Relaxed structures from a DFT study of S at the (11-22)[1-100] symmetric tilt grain boundary in hcp Ru

They can include metastable forms and reference structures, such as a clean host or a free molecule. Learned potentials proposed many of the starting structures, and made any amorphous part.

A slab (Ru176S, net moment 0.4 μB), relaxed in r2SCAN with the first 24 atoms held:
177
Lattice="9.3673 5.0477 0 0 10.0955 0 0 0 36.82" pbc="T T F"
Ru 3.11 3.058 16.586
Ru 3.917 5.582 16.586
Ru 8.601 5.582 16.586
Ru 3.11 8.106 16.586
Ru 7.793 8.106 16.586
Ru 3.917 10.629 16.586
Ru 8.601 10.63 16.586
Ru 7.793 13.153 16.586
Ru 0.765 2.327 17.836
Ru 1.579 4.851 17.836
Ru 6.262 4.851 17.836
Ru 0.765 7.375 17.836
Ru 5.448 7.375 17.836
Ru 1.579 9.899 17.836
Ru 6.262 9.899 17.836
Ru 5.448 12.423 17.836
Ru 3.112 3.066 19.086
Ru 3.915 5.59 19.086
Ru 8.599 5.59 19.086
Ru 3.112 8.114 19.086
Ru 7.795 8.114 19.086
Ru 3.915 10.637 19.086
Ru 8.599 10.637 19.086
Ru 7.795 13.161 19.086
Ru 1.54 1.993 6.498
Ru 0.804 4.512 6.497
Ru 5.488 4.512 6.497
Ru 1.54 7.04 6.498
Ru 6.223 7.04 6.498
Ru 0.804 9.56 6.497
Ru 5.487 9.56 6.497
Ru 6.223 12.088 6.498
Ru 3.141 3.807 7.473
Ru 3.887 6.331 7.472
Ru 8.57 6.331 7.472
Ru 3.141 8.855 7.473
Ru 7.825 8.855 7.473
Ru 3.887 11.379 7.472
Ru 8.57 11.378 7.472
Ru 7.825 13.902 7.473
Ru 0.763 3.06 8.645
Ru 5.447 3.06 8.645
Ru 1.58 5.585 8.644
Ru 6.264 5.585 8.644
Ru 0.763 8.108 8.645
Ru 5.447 8.108 8.645
Ru 1.58 10.633 8.644
Ru 6.264 10.633 8.644
Ru 3.131 2.359 9.763
Ru 3.895 4.882 9.761
Ru 8.579 4.882 9.761
Ru 3.132 7.406 9.763
Ru 7.815 7.406 9.763
Ru 3.895 9.93 9.761
Ru 8.579 9.93 9.761
Ru 7.815 12.454 9.763
Ru 0.779 1.607 10.931
Ru 1.565 4.131 10.931
Ru 6.248 4.131 10.931
Ru 0.779 6.655 10.931
Ru 5.463 6.655 10.931
Ru 1.565 9.178 10.931
Ru 6.248 9.178 10.931
Ru 5.463 11.703 10.931
Ru 3.905 3.427 12.053
Ru 3.122 5.951 12.052
Ru 7.805 5.951 12.052
Ru 3.905 8.475 12.053
Ru 8.589 8.475 12.053
Ru 3.122 10.999 12.052
Ru 7.805 10.999 12.052
Ru 8.589 13.523 12.053
Ru 1.561 2.684 13.21
Ru 0.783 5.208 13.21
Ru 5.466 5.208 13.21
Ru 1.561 7.731 13.21
Ru 6.244 7.731 13.21
Ru 0.783 10.256 13.21
Ru 5.466 10.256 13.21
Ru 6.245 12.779 13.21
Ru 3.119 4.49 14.332
Ru 7.803 4.49 14.332
Ru 3.91 7.013 14.333
Ru 8.593 7.012 14.333
Ru 3.119 9.537 14.332
Ru 7.803 9.537 14.332
Ru 3.91 12.06 14.333
Ru 8.593 12.06 14.333
Ru 1.58 1.245 15.513
Ru 0.765 3.768 15.511
Ru 5.448 3.768 15.511
Ru 1.58 6.293 15.513
Ru 6.263 6.293 15.513
Ru 0.765 8.816 15.512
Ru 5.448 8.816 15.511
Ru 6.263 11.34 15.513
Ru 1.581 1.254 20.162
Ru 0.763 3.777 20.165
Ru 5.446 3.777 20.163
Ru 1.581 6.301 20.161
Ru 6.264 6.302 20.162
Ru 0.763 8.825 20.163
Ru 5.447 8.825 20.163
Ru 6.265 11.349 20.162
Ru 3.121 4.498 21.344
Ru 7.804 4.499 21.343
Ru 3.909 7.021 21.341
Ru 8.591 7.021 21.343
Ru 3.121 9.547 21.343
Ru 7.805 9.545 21.345
Ru 3.908 12.069 21.344
Ru 8.592 12.069 21.342
Ru 1.562 2.693 22.463
Ru 0.782 5.217 22.462
Ru 5.466 5.216 22.461
Ru 1.563 7.743 22.46
Ru 6.247 7.74 22.461
Ru 0.782 10.266 22.459
Ru 5.466 10.267 22.461
Ru 6.247 12.789 22.46
Ru 3.907 3.426 23.619
Ru 3.124 5.95 23.619
Ru 7.806 5.952 23.622
Ru 3.907 8.476 23.617
Ru 8.589 8.476 23.621
Ru 3.122 11.002 23.618
Ru 7.805 11 23.62
Ru 8.59 13.523 23.616
Ru 1.56 9.201 24.746
Ru 0.781 1.63 24.755
Ru 1.559 4.154 24.752
Ru 6.242 4.155 24.754
Ru 0.784 6.68 24.753
Ru 5.468 6.679 24.753
Ru 6.244 9.201 24.752
Ru 5.468 11.725 24.756
Ru 3.119 2.344 25.898
Ru 3.906 4.867 25.892
Ru 8.592 4.871 25.892
Ru 3.12 7.397 25.879
Ru 7.806 7.393 25.899
Ru 3.908 9.92 25.887
Ru 8.591 9.915 25.892
Ru 7.804 12.442 25.888
Ru 1.556 5.618 27.044
Ru 0.789 8.141 27.045
Ru 5.473 8.136 27.047
Ru 1.554 10.657 27.043
Ru 0.797 3.091 27.057
Ru 5.469 3.092 27.055
Ru 6.237 5.615 27.051
Ru 6.239 10.664 27.054
Ru 3.93 6.329 28.141
Ru 3.113 3.807 28.167
Ru 8.61 6.317 28.189
Ru 3.112 8.838 28.163
Ru 7.797 8.851 28.186
Ru 3.901 11.367 28.192
Ru 8.604 11.373 28.162
Ru 7.787 13.899 28.166
Ru 0.758 4.547 29.328
Ru 1.55 7.068 29.337
Ru 6.244 7.073 29.347
Ru 0.805 9.575 29.34
Ru 5.481 9.595 29.34
Ru 6.233 12.117 29.345
Ru 1.544 1.993 29.352
Ru 5.474 4.543 29.357
Ru 3.901 2.719 30.321
Ru 7.819 5.231 30.325
Ru 3.904 7.75 30.311
Ru 3.147 10.219 30.334
Ru 7.792 10.327 30.326
Ru 8.562 12.828 30.315
Ru 3.171 5.286 30.363
Ru 8.522 7.769 30.355
S 1.788 3.483 31.221

A slab (Ru176S), relaxed in r2SCAN with the first 24 atoms held:
177
Lattice="9.3673 5.0477 0 0 10.0955 0 0 0 36.82" pbc="T T F"
Ru 3.11 3.058 16.586
Ru 3.917 5.582 16.586
Ru 8.601 5.582 16.586
Ru 3.11 8.106 16.586
Ru 7.793 8.106 16.586
Ru 3.917 10.629 16.586
Ru 8.601 10.63 16.586
Ru 7.793 13.153 16.586
Ru 0.765 2.327 17.836
Ru 1.579 4.851 17.836
Ru 6.262 4.851 17.836
Ru 0.765 7.375 17.836
Ru 5.448 7.375 17.836
Ru 1.579 9.899 17.836
Ru 6.262 9.899 17.836
Ru 5.448 12.423 17.836
Ru 3.112 3.066 19.086
Ru 3.915 5.59 19.086
Ru 8.599 5.59 19.086
Ru 3.112 8.114 19.086
Ru 7.795 8.114 19.086
Ru 3.915 10.637 19.086
Ru 8.599 10.637 19.086
Ru 7.795 13.161 19.086
Ru 1.54 1.993 6.498
Ru 0.804 4.513 6.497
Ru 5.488 4.513 6.498
Ru 1.54 7.041 6.498
Ru 6.223 7.041 6.498
Ru 0.804 9.56 6.497
Ru 5.488 9.56 6.497
Ru 6.223 12.089 6.498
Ru 3.142 3.807 7.473
Ru 3.887 6.331 7.472
Ru 8.571 6.331 7.472
Ru 3.142 8.855 7.473
Ru 7.825 8.855 7.473
Ru 3.887 11.379 7.472
Ru 8.571 11.379 7.472
Ru 7.825 13.903 7.473
Ru 0.764 3.061 8.645
Ru 5.447 3.061 8.645
Ru 1.58 5.585 8.644
Ru 6.264 5.585 8.644
Ru 0.764 8.108 8.645
Ru 5.447 8.108 8.645
Ru 1.58 10.633 8.644
Ru 6.264 10.633 8.644
Ru 3.132 2.359 9.763
Ru 3.895 4.882 9.761
Ru 8.579 4.882 9.761
Ru 3.132 7.407 9.763
Ru 7.816 7.407 9.763
Ru 3.895 9.93 9.761
Ru 8.579 9.93 9.761
Ru 7.815 12.454 9.763
Ru 0.779 1.607 10.931
Ru 1.565 4.131 10.931
Ru 6.249 4.131 10.931
Ru 0.779 6.655 10.931
Ru 5.463 6.655 10.931
Ru 1.565 9.179 10.931
Ru 6.249 9.178 10.931
Ru 5.463 11.703 10.931
Ru 3.906 3.428 12.053
Ru 3.122 5.951 12.052
Ru 7.806 5.951 12.052
Ru 3.906 8.475 12.053
Ru 8.589 8.475 12.053
Ru 3.122 10.999 12.052
Ru 7.806 10.999 12.052
Ru 8.589 13.523 12.053
Ru 1.561 2.684 13.21
Ru 0.783 5.208 13.21
Ru 5.467 5.208 13.21
Ru 1.561 7.731 13.21
Ru 6.245 7.731 13.21
Ru 0.783 10.256 13.21
Ru 5.466 10.256 13.21
Ru 6.245 12.779 13.21
Ru 3.119 4.49 14.332
Ru 7.803 4.49 14.332
Ru 3.91 7.013 14.333
Ru 8.594 7.013 14.333
Ru 3.119 9.538 14.332
Ru 7.803 9.538 14.332
Ru 3.91 12.06 14.333
Ru 8.593 12.06 14.333
Ru 1.58 1.245 15.513
Ru 0.765 3.768 15.511
Ru 5.448 3.768 15.511
Ru 1.58 6.293 15.513
Ru 6.263 6.293 15.513
Ru 0.765 8.816 15.511
Ru 5.449 8.816 15.511
Ru 6.263 11.34 15.513
Ru 1.581 1.254 20.161
Ru 0.763 3.777 20.164
Ru 5.446 3.777 20.163
Ru 1.581 6.301 20.162
Ru 6.264 6.301 20.162
Ru 0.763 8.824 20.164
Ru 5.447 8.825 20.163
Ru 6.264 11.349 20.162
Ru 3.12 4.497 21.344
Ru 7.804 4.498 21.344
Ru 3.908 7.021 21.342
Ru 8.592 7.021 21.343
Ru 3.121 9.545 21.344
Ru 7.805 9.545 21.344
Ru 3.908 12.069 21.343
Ru 8.592 12.069 21.342
Ru 1.563 2.693 22.462
Ru 0.783 5.217 22.461
Ru 5.466 5.216 22.461
Ru 1.564 7.742 22.461
Ru 6.247 7.74 22.46
Ru 0.783 10.267 22.462
Ru 5.466 10.266 22.461
Ru 6.247 12.788 22.46
Ru 3.906 3.425 23.62
Ru 3.123 5.951 23.62
Ru 7.806 5.95 23.62
Ru 3.908 8.476 23.617
Ru 8.589 8.474 23.619
Ru 3.122 10.999 23.622
Ru 7.805 11 23.619
Ru 8.59 13.524 23.616
Ru 0.783 6.68 24.748
Ru 0.784 1.631 24.758
Ru 1.561 4.153 24.753
Ru 6.243 4.155 24.754
Ru 5.467 6.68 24.753
Ru 1.562 9.203 24.753
Ru 6.243 9.202 24.752
Ru 5.467 11.726 24.753
Ru 3.123 2.344 25.896
Ru 3.909 4.867 25.892
Ru 8.593 4.87 25.889
Ru 3.119 7.388 25.884
Ru 7.807 7.392 25.893
Ru 3.907 9.915 25.891
Ru 8.592 9.918 25.888
Ru 7.802 12.438 25.886
Ru 1.552 5.612 27.05
Ru 6.241 5.614 27.048
Ru 0.793 8.144 27.049
Ru 5.474 8.14 27.047
Ru 0.787 3.094 27.053
Ru 5.469 3.086 27.053
Ru 1.558 10.668 27.06
Ru 6.238 10.662 27.053
Ru 3.103 3.77 28.175
Ru 3.932 6.301 28.159
Ru 8.61 6.322 28.183
Ru 3.099 8.831 28.15
Ru 7.795 8.841 28.162
Ru 3.912 11.352 28.188
Ru 8.605 11.369 28.162
Ru 7.79 13.891 28.169
Ru 5.5 4.546 29.339
Ru 0.786 4.559 29.334
Ru 1.55 7.056 29.337
Ru 6.233 7.077 29.341
Ru 0.787 9.55 29.317
Ru 5.493 9.595 29.346
Ru 6.236 12.12 29.342
Ru 1.549 2.014 29.428
Ru 3.924 2.756 30.33
Ru 7.822 5.24 30.325
Ru 3.144 5.283 30.31
Ru 3.898 7.776 30.309
Ru 8.535 7.796 30.324
Ru 7.826 10.304 30.317
Ru 8.557 12.821 30.319
Ru 3.17 10.2 30.387
S 2.289 1.809 31.647

A slab (Ru175S, net moment 1.5 μB), relaxed in r2SCAN with the first 24 atoms held:
176
Lattice="9.3673 5.0477 0 0 10.0955 0 0 0 36.82" pbc="T T F"
Ru 3.11 3.058 16.586
Ru 3.917 5.582 16.586
Ru 8.601 5.582 16.586
Ru 3.11 8.106 16.586
Ru 7.793 8.106 16.586
Ru 3.917 10.629 16.586
Ru 8.601 10.63 16.586
Ru 7.793 13.153 16.586
Ru 0.765 2.327 17.836
Ru 1.579 4.851 17.836
Ru 6.262 4.851 17.836
Ru 0.765 7.375 17.836
Ru 5.448 7.375 17.836
Ru 1.579 9.899 17.836
Ru 6.262 9.899 17.836
Ru 5.448 12.423 17.836
Ru 3.112 3.066 19.086
Ru 3.915 5.59 19.086
Ru 8.599 5.59 19.086
Ru 3.112 8.114 19.086
Ru 7.795 8.114 19.086
Ru 3.915 10.637 19.086
Ru 8.599 10.637 19.086
Ru 7.795 13.161 19.086
Ru 1.554 1.976 6.527
Ru 5.491 4.515 6.497
Ru 1.556 7.047 6.516
Ru 6.218 7.035 6.485
Ru 0.781 9.55 6.525
Ru 5.48 9.565 6.494
Ru 6.227 12.084 6.493
Ru 3.173 3.797 7.493
Ru 3.892 6.333 7.49
Ru 8.556 6.343 7.468
Ru 3.134 8.835 7.477
Ru 7.787 8.838 7.535
Ru 3.883 11.362 7.476
Ru 8.585 11.373 7.521
Ru 7.835 13.899 7.473
Ru 0.758 3.068 8.632
Ru 5.424 3.06 8.635
Ru 1.562 5.592 8.62
Ru 6.268 5.58 8.644
Ru 5.475 8.119 8.632
Ru 1.573 10.637 8.648
Ru 6.25 10.651 8.647
Ru 0.768 8.103 8.66
Ru 3.13 2.361 9.759
Ru 3.895 4.881 9.768
Ru 8.576 4.88 9.769
Ru 3.123 7.398 9.767
Ru 7.817 7.409 9.767
Ru 3.896 9.915 9.766
Ru 8.593 9.928 9.763
Ru 7.811 12.448 9.757
Ru 0.781 1.618 10.915
Ru 1.565 4.137 10.923
Ru 6.244 4.131 10.926
Ru 0.785 6.657 10.927
Ru 5.462 6.655 10.93
Ru 1.564 9.181 10.938
Ru 6.248 9.179 10.936
Ru 5.461 11.7 10.934
Ru 7.807 10.997 12.05
Ru 8.591 13.512 12.044
Ru 3.904 3.426 12.055
Ru 7.804 5.946 12.057
Ru 3.123 5.95 12.051
Ru 3.906 8.475 12.053
Ru 8.588 8.476 12.06
Ru 3.12 10.999 12.055
Ru 1.561 2.688 13.208
Ru 0.782 5.203 13.208
Ru 5.467 5.208 13.208
Ru 1.561 7.731 13.213
Ru 6.244 7.731 13.211
Ru 0.781 10.263 13.21
Ru 5.464 10.255 13.21
Ru 6.246 12.78 13.211
Ru 3.119 4.49 14.333
Ru 7.806 4.49 14.329
Ru 3.909 7.012 14.333
Ru 8.592 7.013 14.33
Ru 3.12 9.539 14.331
Ru 7.801 9.538 14.333
Ru 3.91 12.061 14.333
Ru 8.594 12.061 14.332
Ru 1.58 1.245 15.512
Ru 0.765 3.768 15.511
Ru 5.447 3.767 15.512
Ru 1.58 6.294 15.514
Ru 6.264 6.291 15.513
Ru 0.764 8.815 15.512
Ru 5.449 8.814 15.512
Ru 6.262 11.341 15.513
Ru 1.58 1.254 20.162
Ru 0.762 3.776 20.163
Ru 5.446 3.776 20.164
Ru 1.581 6.302 20.163
Ru 6.264 6.301 20.161
Ru 0.762 8.824 20.163
Ru 5.446 8.824 20.163
Ru 6.264 11.349 20.162
Ru 3.121 4.497 21.344
Ru 7.805 4.498 21.343
Ru 3.908 7.02 21.342
Ru 8.591 7.022 21.343
Ru 3.121 9.546 21.344
Ru 7.805 9.546 21.345
Ru 3.908 12.069 21.342
Ru 8.592 12.068 21.343
Ru 1.563 2.694 22.461
Ru 0.783 5.217 22.463
Ru 5.466 5.217 22.461
Ru 1.562 7.74 22.46
Ru 6.247 7.742 22.461
Ru 0.782 10.266 22.461
Ru 5.465 10.265 22.461
Ru 6.247 12.787 22.461
Ru 3.906 3.427 23.619
Ru 3.123 5.951 23.621
Ru 7.804 5.953 23.619
Ru 3.907 8.476 23.618
Ru 8.591 8.475 23.621
Ru 3.123 11.001 23.618
Ru 7.807 10.998 23.621
Ru 8.59 13.522 23.619
Ru 1.561 9.204 24.747
Ru 0.783 1.632 24.755
Ru 1.559 4.155 24.757
Ru 6.244 4.156 24.752
Ru 0.783 6.677 24.754
Ru 5.469 6.678 24.754
Ru 6.244 9.202 24.752
Ru 5.467 11.727 24.756
Ru 3.12 2.347 25.889
Ru 3.906 4.868 25.894
Ru 8.594 4.864 25.883
Ru 3.121 7.395 25.889
Ru 7.806 7.392 25.892
Ru 3.91 9.915 25.886
Ru 8.589 9.915 25.896
Ru 7.804 12.44 25.892
Ru 5.472 3.092 27.047
Ru 6.239 5.617 27.049
Ru 0.793 8.135 27.048
Ru 0.788 3.097 27.059
Ru 1.558 5.618 27.055
Ru 5.475 8.138 27.051
Ru 1.552 10.667 27.051
Ru 6.243 10.659 27.055
Ru 3.103 3.796 28.183
Ru 3.917 6.319 28.164
Ru 8.613 6.308 28.151
Ru 3.108 8.845 28.161
Ru 7.799 8.829 28.187
Ru 8.61 11.341 28.178
Ru 3.922 11.368 28.17
Ru 7.782 13.873 28.158
Ru 1.557 1.98 29.318
Ru 5.482 4.554 29.342
Ru 1.561 7.085 29.333
Ru 6.221 7.07 29.347
Ru 0.798 9.582 29.336
Ru 5.478 9.597 29.342
Ru 6.215 12.115 29.339
Ru 0.798 4.539 29.432
Ru 3.892 2.721 30.325
Ru 3.177 5.268 30.324
Ru 7.816 5.25 30.31
Ru 3.888 7.784 30.317
Ru 3.155 10.294 30.319
Ru 7.788 10.328 30.332
Ru 8.568 12.86 30.31
Ru 8.543 7.679 30.386
S 0.053 4.335 31.651

A slab (Ru175S, net moment 1 μB), relaxed in r2SCAN with the first 24 atoms held:
176
Lattice="9.3673 5.0477 0 0 10.0955 0 0 0 36.82" pbc="T T F"
Ru 3.11 3.058 16.586
Ru 3.917 5.582 16.586
Ru 8.601 5.582 16.586
Ru 3.11 8.106 16.586
Ru 7.793 8.106 16.586
Ru 3.917 10.629 16.586
Ru 8.601 10.63 16.586
Ru 7.793 13.153 16.586
Ru 0.765 2.327 17.836
Ru 1.579 4.851 17.836
Ru 6.262 4.851 17.836
Ru 0.765 7.375 17.836
Ru 5.448 7.375 17.836
Ru 1.579 9.899 17.836
Ru 6.262 9.899 17.836
Ru 5.448 12.423 17.836
Ru 3.112 3.066 19.086
Ru 3.915 5.59 19.086
Ru 8.599 5.59 19.086
Ru 3.112 8.114 19.086
Ru 7.795 8.114 19.086
Ru 3.915 10.637 19.086
Ru 8.599 10.637 19.086
Ru 7.795 13.161 19.086
Ru 1.528 1.971 6.501
Ru 5.509 4.532 6.495
Ru 6.225 7.037 6.49
Ru 1.584 7.072 6.488
Ru 0.808 9.566 6.512
Ru 5.463 9.561 6.489
Ru 6.216 12.09 6.484
S 0.699 4.329 6.638
Ru 3.217 3.802 7.46
Ru 8.546 6.292 7.456
Ru 3.922 6.359 7.496
Ru 3.146 8.844 7.467
Ru 7.81 8.844 7.492
Ru 3.877 11.369 7.464
Ru 8.58 11.392 7.495
Ru 7.828 13.887 7.476
Ru 5.424 3.054 8.63
Ru 1.574 5.597 8.629
Ru 6.267 5.585 8.65
Ru 0.774 8.108 8.648
Ru 5.469 8.12 8.639
Ru 6.257 10.644 8.634
Ru 0.751 3.037 8.677
Ru 1.569 10.637 8.651
Ru 3.128 2.364 9.757
Ru 3.899 4.883 9.758
Ru 8.581 4.879 9.767
Ru 3.126 7.404 9.771
Ru 7.815 7.41 9.765
Ru 3.893 9.928 9.766
Ru 8.583 9.936 9.772
Ru 7.813 12.453 9.756
Ru 0.779 1.609 10.932
Ru 1.563 4.136 10.926
Ru 6.245 4.128 10.925
Ru 0.784 6.659 10.932
Ru 5.462 6.655 10.933
Ru 1.565 9.18 10.938
Ru 6.249 9.179 10.932
Ru 5.465 11.702 10.928
Ru 7.806 11 12.048
Ru 3.906 3.428 12.05
Ru 7.804 5.949 12.053
Ru 3.122 5.952 12.052
Ru 3.906 8.478 12.054
Ru 8.589 8.478 12.058
Ru 3.12 11.002 12.053
Ru 8.591 13.517 12.051
Ru 1.562 2.686 13.211
Ru 0.785 5.207 13.207
Ru 5.467 5.208 13.207
Ru 1.56 7.733 13.213
Ru 6.244 7.731 13.211
Ru 0.783 10.261 13.213
Ru 5.466 10.256 13.21
Ru 6.246 12.779 13.211
Ru 3.119 4.49 14.331
Ru 7.804 4.49 14.33
Ru 3.909 7.012 14.333
Ru 8.592 7.015 14.332
Ru 3.119 9.538 14.333
Ru 7.801 9.537 14.331
Ru 3.911 12.061 14.332
Ru 8.592 12.06 14.332
Ru 1.579 1.246 15.512
Ru 0.765 3.768 15.511
Ru 5.448 3.767 15.512
Ru 1.58 6.293 15.513
Ru 6.264 6.292 15.513
Ru 0.765 8.816 15.513
Ru 5.448 8.815 15.512
Ru 6.263 11.34 15.513
Ru 1.581 1.254 20.163
Ru 0.763 3.777 20.164
Ru 5.446 3.777 20.164
Ru 1.581 6.302 20.163
Ru 6.264 6.302 20.162
Ru 0.763 8.825 20.164
Ru 5.446 8.825 20.163
Ru 6.264 11.349 20.163
Ru 3.121 4.498 21.344
Ru 7.804 4.498 21.344
Ru 3.908 7.021 21.343
Ru 8.592 7.021 21.343
Ru 3.121 9.545 21.344
Ru 7.805 9.545 21.344
Ru 3.908 12.069 21.343
Ru 8.592 12.069 21.343
Ru 1.563 2.693 22.461
Ru 0.782 5.217 22.462
Ru 5.466 5.217 22.462
Ru 1.563 7.74 22.461
Ru 6.247 7.74 22.461
Ru 0.782 10.265 22.462
Ru 5.466 10.265 22.462
Ru 6.247 12.788 22.461
Ru 3.906 3.427 23.619
Ru 3.122 5.951 23.62
Ru 7.806 5.951 23.62
Ru 3.906 8.475 23.619
Ru 8.59 8.475 23.618
Ru 3.122 10.999 23.62
Ru 7.806 10.999 23.62
Ru 8.59 13.523 23.618
Ru 0.784 1.631 24.754
Ru 1.56 4.155 24.753
Ru 6.243 4.155 24.753
Ru 0.784 6.679 24.754
Ru 5.467 6.679 24.754
Ru 1.56 9.202 24.753
Ru 6.243 9.202 24.753
Ru 5.467 11.727 24.754
Ru 3.12 2.345 25.89
Ru 3.908 4.868 25.89
Ru 8.591 4.868 25.89
Ru 3.12 7.393 25.89
Ru 7.804 7.393 25.89
Ru 3.908 9.916 25.89
Ru 8.591 9.916 25.89
Ru 7.804 12.44 25.89
Ru 0.791 3.091 27.05
Ru 5.474 3.091 27.05
Ru 1.554 5.615 27.052
Ru 6.238 5.615 27.052
Ru 0.791 8.139 27.05
Ru 5.474 8.139 27.05
Ru 1.554 10.663 27.052
Ru 6.238 10.663 27.052
Ru 3.105 3.794 28.171
Ru 3.923 6.319 28.172
Ru 8.606 6.319 28.172
Ru 3.105 8.842 28.171
Ru 7.789 8.842 28.171
Ru 3.923 11.366 28.172
Ru 8.606 11.366 28.172
Ru 7.789 13.889 28.171
Ru 1.546 2.014 29.343
Ru 0.8 4.538 29.342
Ru 5.484 4.538 29.341
Ru 1.546 7.061 29.343
Ru 6.229 7.061 29.343
Ru 0.8 9.586 29.342
Ru 5.484 9.586 29.341
Ru 6.229 12.109 29.343
Ru 3.881 2.729 30.319
Ru 3.147 5.249 30.32
Ru 7.831 5.249 30.32
Ru 3.881 7.777 30.319
Ru 8.565 7.777 30.319
Ru 3.147 10.296 30.32
Ru 7.831 10.296 30.32
Ru 8.565 12.824 30.319
